crystal, symmetry, case, theory, remark, result
Li2NiCuO4, I-4m2, -, PBE+U, -, density of electronic states g(E) within roughly 0.2 eV on either side of the Fermi level 0.273 states/eV per atom
PbSi6C4Ge3, R3m, -, LAK, doubtful: it includes the strain energy of another functional's geometry, heat of formation 0.29 eV per atom
Li2O (lithium oxide), Fm-3m, P = 4.5 GPa, DFT (PBE), -, average electron effective mass 0.52 mₑ
Pb3Ge5, Cm, -, DFT (PBE), without LO-TO splitting, highest-frequency Γ mode without LO–TO splitting 227 cm-1
PbSi3C4, P3m1, -, GW (G0W0@PBE), -, calculated band gap 1.26 eV
GeNb2O6, R3, -, MACE-MPA-0 (machine-learned potential), -, bulk elastic modulus 54 GPa
SbNbC2, -, "2D form, in the SbVC2 lattice", rev-vdW-DF2, doubtful, electron affinity 5.62 eV
ordered SnS0.25Se0.5Te0.25, Pmm2, -2% (001) biaxial strain, PET-MAD-S 1.6 (machine-learned potential), -, E(ε) − E(0) 6.583 meV per atom; average in-plane stress (σ_xx + σ_yy)/2 (tensile > 0) -1.522 GPa